HSE06 run on m-HfO₂, interstitial hydrogen atom paired with titanium on the hafnium site (Hᵢ–Ti_Hf), total magnetic moment 0 μB for q = -1 and 1 μB for q = -2, metastable configuration at q = -2 (remark: one charge is never the lowest (negative U); the pair isn't bound at some charges; the host also self-traps holes; such energies were too low in their lab check) finished: vertical emission energy if radiative (hole capture at charge -2) = 3.19 eV, vertical photoionization energy (hole release from charge -1) = 5.59 eV